DFT results

Compound & Theory & Conduction-band effective mass [m_0] \\
\hline
α-quartz-type gallium arsenate & HSE06 with spin-orbit coupling where it matters, over all directions & 0.44 \\